Calculated properties

- Ge1 La5 Sn2 (Pbam, orthorhombic), neutral Ge vacancy (V$_\text{Ge}$), germanium chemical potential at its upper limit: r²SCAN defect formation enthalpy ΔH$_{f}$ 2.52 eV
- BaSr2GaO4F (I4/mcm), neutral Ga vacancy, Ga-rich: r²SCAN defect formation enthalpy ΔH$_{f}$ 8.46 eV